Computed values

formula & space group & system & theory & remark & net spin moment [Bohr magnetons per atom] \\
\hline
AuLiNi6Pt4 & I4/mmm & - & DFT-r2SCAN & - & 0.48 \\
Sc2TiSe4 & Cmmm & on the lattice of Sc2HfSe4 & DFT-PBEsol & - & 0.12 \\
Ir3Mn & P4/mmm & - & DFT (LDA) & not the ground state & 0.00 \\
F6NiZr & R-3 & - & DFT-HSE06 & - & 0.25 \\
AlB2-type B2Cr & P6/mmm & - & SOGGA & - & 0.15 \\
Au3Ti2 & P4/nmm & - & DFT-PBEsol & - & 0.06 \\
Mg6NbV2Pb3 & C2/m & on the lattice of Mg6Ti2NbPb3 & optB86b-vdW & - & 0.38 \\
AlCo2Ni & P4/mmm & under uniaxial strain of -3% in the [110] direction & DFT-r2SCAN & - & 0.79 \\
BiFe2LaO6 & R32 & - & DFT-r2SCAN & - & 1.00 \\
CoGaOsTi & F-43m & in the unit cell of TiFeCoGa & DFT-PBEsol & - & 0.00 \\
CoNi4Pd & Cmmm & ε_biax = +2.25% in the (001) plane & BLYP & - & 0.76 \\
Ni2Pt7 & P-31m & - & DFT-HSE06 & - & 0.52 \\
Hf2Mn3Ir & R-3m & -3% biaxial strain in the (11-20) plane & WC & not the ground state & 0.81 \\
AgNiPt8 & P2/m & - & DFT (LDA) & - & 0.08 \\
NiYScSiO6 & R3 & - & DD-r2SCANH & - & 0.20 \\
MgO3V & Cmcm & under uniaxial strain of -1% in the [001] direction & DFT-PBEsol & - & 0.20 \\
Co3V2 & I4/mmm & - & PBEsol+SOC & - & 0.37 \\
MnTe4Zn3 & P-42m & ε_biax = +0.8% in the (110) plane & vdW-DF2 & - & 0.00 \\
F6FeTa & Fm-3m & under uniaxial strain of -1% in the [001] direction & DFT-HSE06 & - & 0.38 \\
TaMnIr2 & P4/mmm & - & DFT-PBEsol & - & 0.45 \\
Cl3FRb2V & Immm & +2.4% axial strain along [001] at fixed cross-section & DFT-PBEsol & not the ground state & 0.43 \\
γ-Ni2O4Si & - & biaxially strained by +3% in the (111) plane, cell otherwise fixed & DFT-r2SCAN & - & 0.57 \\
Al2FeRh3 & P4/mmm & under uniaxial strain of +3% in the [100] direction & DFT-HSE06 & - & 0.76 \\
LaNiO4 & P-1 & under uniaxial strain of +1% in the [001] direction & HISS & - & 0.17 \\